[r2SCAN+rVV10//rev-vdW-DF2] the reaction CH2CH* → CH2* + CH* on Rh(211) (remark: the same calculation in rev-vdW-DF2 missed its lab check; the slab's lower magnetic state isn't used): activation barrier from the adsorbed reactant = 1.00 eV